{"formula": "Hf3NiN", "sg": "Cmcm", "case": "(130) surface", "xc": "RPBE", "hydrogen adsorption energy calculated with the RPBE functional [eV]": -0.939}
{"formula": "RuB2", "sg": "Pmmn", "case": "(001) surface, slab: large", "xc": "RPBE", "hydrogen adsorption energy calculated with the RPBE functional [eV]": -0.13, "nitrogen adsorption energy calculated with the RPBE functional [eV]": -0.46, "difference in energy of adsorption (H minus N) at the GGA-RPBE level [eV]": 0.328}
{"formula": "CaHf3N4", "sg": "P63/mmc", "case": "(0001) surface", "xc": "RPBE", "hydrogen adsorption energy calculated with the RPBE functional [eV]": -0.87}
{"formula": "cubic Laves phase CaNi2", "case": "(111) surface, slab: large", "xc": "RPBE", "hydrogen adsorption energy calculated with the RPBE functional [eV]": -0.77}
{"formula": "RhPd2", "sg": "I4/mmm", "case": "(001) surface", "xc": "RPBE", "hydrogen adsorption energy calculated with the RPBE functional [eV]": -0.20}
{"formula": "Zr4Sb3", "sg": "I-43d", "case": "(310) surface", "xc": "RPBE", "hydrogen adsorption energy calculated with the RPBE functional [eV]": -0.97}
{"formula": "Mn2Fe3Ga3", "sg": "Pmmm", "case": "(112) surface, slab: large", "xc": "RPBE", "hydrogen adsorption energy calculated with the RPBE functional [eV]": -0.75, "ΔE_ads(CH3) at the RPBE level [eV]": 0.49, "ΔE_H* − ΔE_CH3* from RPBE [eV]": -1.24}
{"formula": "NiSi", "sg": "Pmmn", "case": "(110) surface", "xc": "RPBE", "hydrogen adsorption energy calculated with the RPBE functional [eV]": 0.32, "ΔE_ads(OH) at the RPBE level [eV]": -0.27, "ΔE_H* − ΔE_OH* from RPBE [eV]": 0.59}
{"formula": "Hf2Zn", "sg": "I4/mmm", "case": "(001) surface", "xc": "RPBE", "hydrogen adsorption energy calculated with the RPBE functional [eV]": -0.63}
{"formula": "Fe6SiB2", "sg": "Immm", "case": "(111) surface", "xc": "RPBE", "hydrogen adsorption energy calculated with the RPBE functional [eV]": -0.569}
{"formula": "Zr2Ir6B", "sg": "Fm-3m", "case": "(111) surface", "xc": "RPBE", "hydrogen adsorption energy calculated with the RPBE functional [eV]": -0.636}
{"formula": "Nd3Pd5Sn5", "sg": "C2/m", "case": "(100) surface", "xc": "RPBE", "hydrogen adsorption energy calculated with the RPBE functional [eV]": 0.00, "ΔE_ads(OH) at the RPBE level [eV]": -1.20, "ΔE_H* − ΔE_OH* from RPBE [eV]": 1.20}
{"formula": "FeSi-type PtAl", "case": "(100) surface", "xc": "RPBE", "hydrogen adsorption energy calculated with the RPBE functional [eV]": -0.091, "ΔE_ads(CO) at the RPBE level [eV]": -1.07, "ΔE_H* − ΔE_CO* from RPBE [eV]": 0.98}
{"formula": "GdIrIn", "sg": "P-62m", "case": "(11-21) surface", "xc": "RPBE", "hydrogen adsorption energy calculated with the RPBE functional [eV]": -0.43, "ΔE_ads(CO) at the RPBE level [eV]": -1.814, "ΔE_H* − ΔE_CO* from RPBE [eV]": 1.38}
{"formula": "long-period superstructure epsilon-Cu3Sn", "case": "(010) surface", "xc": "RPBE", "hydrogen adsorption energy calculated with the RPBE functional [eV]": -0.13}
{"formula": "Ta3Zn2N", "sg": "P4132", "case": "(110) surface, slab: large", "xc": "RPBE", "hydrogen adsorption energy calculated with the RPBE functional [eV]": -1.24, "ΔE_ads(OH) at the RPBE level [eV]": -2.226, "ΔE_H* − ΔE_OH* from RPBE [eV]": 0.99}
{"formula": "Sc2W3O12", "sg": "Pbcn", "case": "(100) surface", "xc": "RPBE", "hydrogen adsorption energy calculated with the RPBE functional [eV]": 1.29}
{"formula": "Fe5Si", "sg": "P-3m1", "case": "(01-12) surface", "xc": "RPBE", "hydrogen adsorption energy calculated with the RPBE functional [eV]": -0.66, "sulfur adsorption energy calculated with the RPBE functional [eV]": -2.35, "difference in energy of adsorption (H minus S) at the GGA-RPBE level [eV]": 1.69}
{"formula": "Cu5Au6In", "sg": "P2/m", "case": "(001) surface", "xc": "RPBE", "hydrogen adsorption energy calculated with the RPBE functional [eV]": 0.09, "oxygen adsorption energy calculated with the RPBE functional [eV]": 1.37, "difference in energy of adsorption (H minus O) at the GGA-RPBE level [eV]": -1.28}
{"formula": "Nd7Ni5In6Ge3", "sg": "P-6", "case": "(10-10) surface", "xc": "RPBE", "hydrogen adsorption energy calculated with the RPBE functional [eV]": -0.33, "ΔE_ads(OH) at the RPBE level [eV]": -1.42, "ΔE_H* − ΔE_OH* from RPBE [eV]": 1.09}
{"formula": "211 MAX phase Ti2AlC", "case": "(0001) surface", "xc": "RPBE", "hydrogen adsorption energy calculated with the RPBE functional [eV]": -1.272}
{"formula": "CaMnGe", "sg": "P4/nmm", "case": "(001) surface", "xc": "RPBE", "hydrogen adsorption energy calculated with the RPBE functional [eV]": 0.31, "sulfur adsorption energy calculated with the RPBE functional [eV]": -1.88, "difference in energy of adsorption (H minus S) at the GGA-RPBE level [eV]": 2.19}
{"formula": "D019 MoRh3", "sg": "P63/mmc", "case": "(0001) surface", "xc": "RPBE", "hydrogen adsorption energy calculated with the RPBE functional [eV]": -0.56, "ΔE_ads(OH) at the RPBE level [eV]": -0.37, "ΔE_H* − ΔE_OH* from RPBE [eV]": -0.20}
{"formula": "ZrB", "sg": "R-3m", "case": "(0001) surface", "xc": "RPBE", "hydrogen adsorption energy calculated with the RPBE functional [eV]": -1.059, "ΔE_ads(CO) at the RPBE level [eV]": -2.37, "ΔE_H* − ΔE_CO* from RPBE [eV]": 1.31}
{"formula": "Ta3Te2", "sg": "I4/mmm", "case": "(001) surface", "xc": "RPBE", "hydrogen adsorption energy calculated with the RPBE functional [eV]": 0.46}
{"formula": "DyPdIn5", "sg": "P4/mmm", "case": "(112) surface", "xc": "RPBE", "hydrogen adsorption energy calculated with the RPBE functional [eV]": 0.17}
{"formula": "Ni3Si", "sg": "Pm-3m", "case": "(111) surface, slab: large", "xc": "RPBE", "hydrogen adsorption energy calculated with the RPBE functional [eV]": -0.80, "ΔE_ads(OH) at the RPBE level [eV]": 0.03, "ΔE_H* − ΔE_OH* from RPBE [eV]": -0.83}
{"formula": "DyPdTl", "sg": "P-62m", "case": "(11-21) surface", "xc": "RPBE", "hydrogen adsorption energy calculated with the RPBE functional [eV]": -0.43}
{"formula": "Lu3Cu3Ga8", "sg": "Immm", "case": "(001) surface", "xc": "RPBE", "hydrogen adsorption energy calculated with the RPBE functional [eV]": -0.163, "ΔE_ads(CO) at the RPBE level [eV]": -1.18, "ΔE_H* − ΔE_CO* from RPBE [eV]": 1.02}
{"formula": "Ti2CS", "sg": "P63/mmc", "case": "(0001) surface", "xc": "RPBE", "hydrogen adsorption energy calculated with the RPBE functional [eV]": -0.77, "ΔE_ads(OH) at the RPBE level [eV]": -1.89, "ΔE_H* − ΔE_OH* from RPBE [eV]": 1.12}
{"formula": "Zr5Sb3As", "sg": "P63/mcm", "case": "(11-22) surface", "xc": "RPBE", "hydrogen adsorption energy calculated with the RPBE functional [eV]": -0.86}
{"formula": "Zr2Ni3Al5", "sg": "Cmc21", "case": "(010) surface", "xc": "RPBE", "hydrogen adsorption energy calculated with the RPBE functional [eV]": -0.68, "ΔE_ads(CO) at the RPBE level [eV]": -2.175, "ΔE_H* − ΔE_CO* from RPBE [eV]": 1.49}